First-principles data

the gas-phase ion-pair formation e⁻ + Si(NHSiMe3) → Si⁻ + NHSiMe3⁺ (rearranged) + e⁻ by r2SCAN-D4//ωB97X-D3(BJ) (remark: not checked against measurements) => thermochemical threshold at 0 K 8.74 eV
the gas-phase ion-pair formation e⁻ + WOF2 → WF2⁺ + O⁻ + e⁻ by ωB97M-V//ωB97X-D3(BJ) (remark: not checked against measurements) => thermochemical threshold at 0 K 14.51 eV
the gas-phase dissociative electron attachment e⁻ + AlCl2(OSiMe3) → AlCl(OSiMe3) + Cl⁻ by r2SCAN-D4//ωB97X-D3(BJ) (remark: not checked against measurements) => thermochemical threshold at 0 K 1.38 eV
the gas-phase dissociative electron attachment e⁻ + Au(OH) → Au⁻ + OH by PBE0-D3(BJ)//ωB97X-D3(BJ) (remark: not checked against measurements) => thermochemical threshold at 0 K 0.19 eV